[r2SCAN] CaRuRhAs₂ (I4̄m2): volume per atom = 18.5 Å3/atom
[r2SCAN] Fe3Co4Rh (P4/mmm): volume per atom = 11.8 Å3/atom
[r2SCAN] Cs₂BeO₂ (P2₁/c): volume per atom = 22.2 Å3/atom
[r2SCAN] SnP₂ (Pa3̄): volume per atom = 21.1 Å3/atom